{"formula": "Ti5Co", "sg": "Cmmm", "xc": "r²SCAN", "density of states within about 0.2 eV of the Fermi level [states/eV per atom]": 1.195, "shear modulus (Hill average) [GPa]": 56.46, "Young's modulus (Hill average) [GPa]": 148.2, "Poisson's ratio (Hill average)": 0.312, "longitudinal speed of sound in a polycrystal [km/s]": 6.262, "transverse speed of sound in a polycrystal [km/s]": 3.271}
{"formula": "LiYbCd", "sg": "P-6m2", "case": "-4.5% uniaxial strain along [11-20]", "xc": "r²SCAN", "density of states within about 0.2 eV of the Fermi level [states/eV per atom]": 0.667, "uniaxial stress, positive in tension [GPa]": -1.430}
{"formula": "monoclinic Ni₇Ga₃", "sg": "C2/m", "xc": "HSE06", "calculated band gap [eV]": 0.00}
{"formula": "cubic CsKReBr₆", "sg": "F4̄3m", "xc": "PET-OMat-S (machine-learned potential)", "remark": "not the ground state", "bulk modulus [GPa]": 8}
{"formula": "triclinic C₁₀H₁₀FeN₄O₁₀", "sg": "P1̄", "case": "at 4.5 GPa", "xc": "r²SCAN+rVV10", "longest distance from N to its first shell of neighbours [Å]": 1.366, "change in volume [%]": -15.32}
{"formula": "monoclinic Ca₃MgW₄O₁₆", "sg": "C2", "xc": "r²SCAN", "volume [Å³/atom]": 12.5}
{"formula": "ScBN2", "sg": "P21/m", "xc": "rev-vdW-DF2", "volume [Å³/atom]": 9.9}
{"formula": "trigonal BaZnBiH", "sg": "P3m1", "case": "fixed SrZnBiH cell", "xc": "PET-OMat-S (machine-learned potential)", "elastic constant C44 [GPa]": 37.07, "Poisson's ratio (Hill average)": 0.255, "longitudinal speed of sound in a polycrystal [km/s]": 3.559, "transverse speed of sound in a polycrystal [km/s]": 2.040, "elastic Debye temperature [K]": 237.0}
{"formula": "tetragonal Y₄RuNi₃", "sg": "I4/mmm", "case": "-1.5% equibiaxial strain in (001)", "xc": "r²SCAN", "density of states within about 0.4 eV of the Fermi level [states/eV per atom]": 0.576, "energy relative to the unstrained cell [meV/atom]": 4.529, "mean in-plane stress, positive in tension [GPa]": -2.515}
{"formula": "cubic Ba₂NbMoO₆", "sg": "Fm3̄m", "case": "at 20 GPa", "xc": "AM05", "remark": "not the ground state", "net moment [μB/atom]": 0.00}
{"formula": "tetragonal Co₃Cu₅", "sg": "P4mm", "xc": "MS-PBEl", "remark": "doubtful: it includes the strain energy of another functional's geometry", "energy of formation [eV/atom]": 0.05}
{"formula": "orthorhombic Ag₂SiO₃ (silver metasilicate)", "sg": "P2₁2₁2₁", "xc": "HSE06", "calculated smallest direct gap [eV]": 2.044}
{"formula": "rhombohedral GaAl₃BN₅", "sg": "R3m", "case": "fixed InAl₃BN₅ cell", "xc": "TASK", "hole mass (harmonic mean over directions) [m_e]": 0.648}
{"formula": "Pt7Ge", "sg": "Fm-3m", "xc": "r²SCAN", "Poisson's ratio (Hill average)": 0.411, "longitudinal speed of sound in a polycrystal [km/s]": 4.019, "transverse speed of sound in a polycrystal [km/s]": 1.564, "elastic Debye temperature [K]": 212.7}
{"formula": "rhombohedral Mn₆Te₅S", "sg": "R3", "xc": "r²SCAN+rVV10", "net moment [μB/atom]": 0.00}
{"formula": "tetragonal Fe₄GaAl₅", "sg": "P4/mmm", "case": "antiferromagnetic order between adjacent (110) planes", "xc": "HSE06", "calculated band gap [eV]": 0.00}
{"formula": "hexagonal Cs₄RbKP₂", "sg": "P6̄m2", "xc": "PET-MAD-S 1.6 (machine-learned potential)", "energy of formation [eV/atom]": -0.31}
{"formula": "WMoPd4", "sg": "P4/mmm", "xc": "r²SCAN+rVV10", "reflectance at 589 nm [%]": 62.53, "refractive index at 589 nm": 2.393, "extinction coefficient at 589 nm": 3.746, "refractive index at 193 nm": 1.079, "extinction coefficient at 193 nm": 2.421}
{"formula": "WVO4", "sg": "I41md", "xc": "MACE-MPA-0 (machine-learned potential)", "remark": "doubtful: it relaxed to a cell whose proportions differ from the given one's by over 8%", "shear modulus (Hill average) [GPa]": 73.82, "Young's modulus (Hill average) [GPa]": 194.2, "elastic constant C11 [GPa]": 328.4, "elastic constant C12 [GPa]": 51.22, "elastic constant C13 [GPa]": 132.0, "elastic constant C33 [GPa]": 294.6}
{"formula": "ZrPo", "sg": "P63/mmc", "xc": "rev-vdW-DF2", "remark": "without LO-TO splitting", "top optical phonon [cm-1]": 175}
{"formula": "monoclinic Mg₄HgPbSe₄Te₂", "sg": "Cm", "case": "-1.5% equibiaxial strain in (010)", "xc": "HSE06", "calculated band gap [eV]": 1.72}
{"formula": "CuFe2IO6", "sg": "R3", "case": "on the lattice of CuNi2IO6", "xc": "HISS", "calculated band gap [eV]": 1.68}
{"formula": "monoclinic InAl₃BN₅", "sg": "Cm", "xc": "GGA-PBEsol", "volume [Å³/atom]": 10.3}
{"formula": "rhombohedral Cu₂NbVO₆", "sg": "R3", "case": "-4.5% strain along the [0001] axis, no transverse cell relaxation", "xc": "r²SCAN", "remark": "doubtful", "mean electron mass [m_e]": 2.07}
{"formula": "Hf2ZrN", "sg": "Cmmm", "xc": "PET-MAD-S 1.6 (machine-learned potential)", "shear modulus (Hill average) [GPa]": 70.23, "Young's modulus (Hill average) [GPa]": 177.3, "Poisson's ratio (Hill average)": 0.262, "longitudinal speed of sound in a polycrystal [km/s]": 4.463, "transverse speed of sound in a polycrystal [km/s]": 2.534, "elastic Debye temperature [K]": 322.8}
{"formula": "YScInN3", "sg": "Imm2", "xc": "r²SCAN+rVV10", "remark": "doubtful", "hole mass (harmonic mean over directions) [m_e]": 0.636}
{"formula": "orthorhombic TaMnNi₅Rh", "sg": "Pmmm", "case": "ε_[010] = +1.6%, uniaxial", "xc": "r²SCAN", "longest distance from Mn to its first shell of neighbours [Å]": 2.609, "mean transverse strain [%]": -0.468}
{"formula": "tetragonal Li₂CuAsS₄", "sg": "I4̄2m", "xc": "MACE-MPA-0 (machine-learned potential)", "lowest optical phonon at the zone centre (negative if imaginary) [cm⁻¹]": 94.73}
{"formula": "Sc₂Sb₂STe₅", "case": "ultrathin sheet", "xc": "LDA", "calculated smallest direct gap [eV]": 0.831}
{"formula": "monoclinic Cr₃AgO₈", "sg": "C2/m", "xc": "TASK", "largest spin moment on one atom [μB]": 2.834, "median energy of the optical transitions [eV]": 3.303}
{"formula": "HfOBr2", "sg": "R3m", "case": "at 0.5 GPa", "xc": "HSE06+D3", "lattice constant a [Å]": 3.575, "lattice constant c [Å]": 22.01, "density [g/cm³]": 7.245, "mean distance to the nearest neighbour [Å]": 2.476, "mean distance from the Br site to its 6 nearest neighbours [Å]": 2.889}
{"formula": "monoclinic Ag₄Cd₂SiGeS₈", "sg": "Pm", "case": "+1% equibiaxial strain in (001)", "xc": "HSE06", "volume [Å³/atom]": 23.1}